Simulation summary

At the r2SCAN meta-GGA level, In4PNSb2 in Amm2 (remark: without LO-TO splitting) shows a highest phonon wavenumber at q = 0 (without LO–TO splitting) of 417 cm⁻¹.

At the MACE-MPA-0 (machine-learned potential) level, rhombohedral ordered Cd0.4Zn0.6S0.4Te0.6 in R3m, #160 (at 0.5 GPa) (remark: without LO-TO splitting) shows a highest phonon wavenumber at q = 0 (without LO–TO splitting) of 278 cm⁻¹.

At the MACE-MPA-0 (machine-learned potential) level, Na2TaBiO6 in R3 (remark: without LO-TO splitting) shows a highest phonon wavenumber at q = 0 (without LO–TO splitting) of 773 cm⁻¹.

According to HSE06 hybrid DFT, Cu2GaAlSe4 in I-4 (remark: without LO-TO splitting) has a highest phonon wavenumber at q = 0 (without LO–TO splitting) of 353 cm⁻¹.

At the DFT-LDA level, 1T-titanium ditelluride (remark: without LO-TO splitting) shows a highest phonon wavenumber at q = 0 (without LO–TO splitting) of 278 cm⁻¹.

At the DFT (PBEsol) level, rhombohedral PdPtH6 in R-3, #148 (remark: without LO-TO splitting) shows a highest phonon wavenumber at q = 0 (without LO–TO splitting) of 1988 cm⁻¹.

At the DFT (PBEsol) level, orthorhombic Sc2Ni2Ge in Immm, #71 ((010) in-plane biaxial strain of +1%) (remark: without LO-TO splitting) shows a highest phonon wavenumber at q = 0 (without LO–TO splitting) of 278 cm⁻¹.

According to SevenNet-0 (machine-learned potential), orthorhombic La3As2Se in Immm, #71 (cell parameters taken from La3As2S) (remark: without LO-TO splitting) has a highest phonon wavenumber at q = 0 (without LO–TO splitting) of 163 cm⁻¹.

At the PET-OMAD-S (machine-learned potential) level, tetragonal V3Mo2Ru in P4/mmm, #123 (remark: without LO-TO splitting) shows a highest phonon wavenumber at q = 0 (without LO–TO splitting) of 313 cm⁻¹.

At the DFT (PBEsol) level, orthorhombic NbWTiC3 in Amm2, #38 (remark: without LO-TO splitting) shows a highest phonon wavenumber at q = 0 (without LO–TO splitting) of 614 cm⁻¹.

At the r2SCAN+D3(BJ) level, trigonal HfSnS4 in P3m1, #156 (+4.5% uniaxial deformation along [1-100], cell otherwise fixed) (remark: without LO-TO splitting) shows a highest phonon wavenumber at q = 0 (without LO–TO splitting) of 345 cm⁻¹.

At the r2SCAN meta-GGA level, InAl3P4 in Amm2 (remark: without LO-TO splitting) shows a highest phonon wavenumber at q = 0 (without LO–TO splitting) of 436 cm⁻¹.